First-principles data

Ce-substituted ZrO2 with the tetragonal P42/nmc structure and an Ce cation fraction of 6.25%, ε_xx = ε_yy = +2% referred to the polar phase's (111) plane, this phase's own lowest-energy orientation, one SQS realization, Zr30Ce2O64
functional: r²SCAN
remark: not checked against measurements; the tetragonal cell is distorted, and is tetragonal only on average
minimum pseudocubic lattice parameter: 5.145 angstrom
middle pseudocubic lattice parameter: 5.149 angstrom
longest pseudocubic lattice constant: 5.297 angstrom

InGaZnO4 (amorphous, low density, 5.53 g/cm³), O atom (bonded to 2 Ga and 1 Zn; to 1 In, 2 Ga and 1 Zn without the defect; 2.00 Å from the defect) at interstitial H (charge +1; as a hydroxyl; nearest metals In at 2.6 Å, In at 2.6 Å, In at 2.7 Å, Ga at 2.8 Å and Ga at 2.8 Å)
functional: r²SCAN
remark: such values missed their lab check; a learned potential made the glass; includes a lasting rearrangement of the glass
¹⁷O C_Q: 4.04 MHz
quadrupole asymmetry parameter η: 0.82

amorphous In-Ga-Zn-O (In:Ga:Zn = 2:1:1), Ga atom (bonded to 5 O; 3.74 Å from the defect) at an O vacancy holding one H (charge -1; as H on metal; the missing O was bonded to 2 Ga and 1 Zn; nearest metals Ga at 1.7 Å, Ga at 1.9 Å, Zn at 2.4 Å, Ga at 2.6 Å and Ga at 3.7 Å)
functional: r²SCAN
remark: such values missed their lab check; a learned potential made the glass; the structure isn't a minimum in HSE06; metals trap two of the electrons, and in HSE06 such forms are almost never as stable as charge +1
⁷¹Ga quadrupole coupling constant (C_Q): 6.3 MHz
quadrupole asymmetry parameter η: 0.81

H adsorbed on free-standing single-layer 2H-WS2
functional: HSE
remark: not checked against measurements
binding energy of the free neutral atom to the sheet (positive if bound): 0.33 eV

three-step thermal ALD of TaSi2 with TaF5, SiH4 and H2 pulses, in that order, on Si-terminated TaSi2(10-12), doses: 10 Pa for 2 s then 100 Pa for 10 s then 100 Pa for 10 s, with 5 s purges
functional: a mean-field microkinetic model on optB88-vdW//rev-vdW-DF2 (worse than guessing on published processes)
remark: this model missed its lab check; some by-products' volatility is assumed; saturation is unsure, as dense layers rebuild the surface; no growth of TaSi2; that may be false, as this functional puts deposition too far uphill; not yet steady
net GPC (Si, 100 °C): 0.020 atoms/nm²
net GPC (Ta, 100 °C): 0.010 atoms/nm²

gaseous MoHCl3⁻, quartet, anion of: trichlorohydridomolybdenum
functional: r²SCAN-D4//ωB97X-D3(BJ)
remark: the doublet is spin-contaminated, so the true gap may differ much
electronic energy of the doublet relative to the quartet: 0.55 eV

amorphous sp²-bonded BN, one Kr atom
functional: r²SCAN+rVV10
remark: not checked against measurements; the glass is a bond-switching model
solution energy at the most stable site (relative to the free gas, negative if bound, median of 5 cells): -0.27 eV
ZPE-corrected solution energy at the most stable site (relative to the free gas, negative if bound, median of 5 cells): -0.25 eV

reaction SiF3O(g) + e⁻ → SiOF2(g) + F⁻(g)
functional: CCSD(T)//ωB97X-D3(BJ)
remark: not checked against measurements
thermodynamic threshold energy at 0 K: 0.86 eV

ZnO, V_Zn-In_Zn complex, charge -1, atom: In with 4 O at 1.99 to 2.20 Å, part of the defect
functional: PBEsol ΔSCF on r²SCAN geometries
remark: such values missed their lab check, which had only other elements
In 3d core-level binding energy shift relative to substitutional In on the Zn site in charge state +1: -1.00 eV

HfO2:Ce (Pca2₁, Ce on 12.5% of cation sites), (001) film, +2% biaxial strain, one Hf28Ce4O64 SQS
functional: r²SCAN+rVV10
⟨Z*⟩ of Ce: 5.46 e
⟨Z*⟩ of Hf: 5.27 e
⟨Z*⟩ of O: -2.65 e

GaN(0001), with OH on three in four of the top Ga atoms and H2O on the rest, band of the torsion of OH bonded to Ga (mixed with the Ga-O stretch of OH bonded to Ga; torsion of OH2 bonded to Ga; the highest in wavenumber of 4 such; one mode per cell), 1.0 nm² cell
functional: rev-vdW-DF2
remark: not checked against measurements; the slab has an unscreened polarization field
IR intensity per cell with the field normal to the surface: 2.5 km/mol

GaAs in F-43m, ordered alloy with Be substituting for 1 of 8 Ga atoms, F-43m Ga7BeAs8 simulation cell, zero net charge
functional: RPBE
average lattice parameter a referred to the host unit cell: 5.727 angstrom

the reaction 1/3 [CuCl]3(g) + 1/3 NH3(g) → Cu(s) + 1/6 N2(g) + HCl(g)
functional: r²SCAN+rVV10//rev-vdW-DF2
remark: this method missed its lab check, putting depositions too far uphill
ΔE_rxn (electronic): -0.01 eV
Gibbs free energy change at 200 °C for gaseous reactants and products each at 1 bar: -0.35 eV
Gibbs free energy change at 300 °C for gaseous reactants and products each at 1 bar: -0.41 eV
Gibbs free energy change at 400 °C for gaseous reactants and products each at 1 bar: -0.46 eV

an isolated pair of neutral Pd and Te atoms, lowest electronic state found
functional: scalar-relativistic r²SCAN
gap from the lowest to the next electron configuration found with the atoms 1.5 Å apart: 0.84 eV
gap from the lowest to the next electron configuration found with the atoms 2 Å apart: 0.96 eV
gap from the lowest to the next electron configuration found with the atoms 2.2 Å apart: 0.75 eV

aniline adsorbed on Ge(100)-(2×1), with one H on each dimer atom, molecularly adsorbed at 0.78 per nm²
functional: r²SCAN+rVV10
adsorption-induced deformation energy of the surface: 0.01 eV
adsorbate preparation energy: 0.00 eV
adsorbate-slab interaction energy, excluding deformation energies: -0.40 eV
change in nonlocal dispersion energy on adsorption: -0.27 eV

surface reaction CH3C(CH)OH_ads → CH3C(CH)O_ads + H_ads on NiSi(111), Ni/Si termination
functional: rev-vdW-DF2
remark: this method missed its lab check
intrinsic activation energy of the surface step, from the adsorbed reactant: 0.60 eV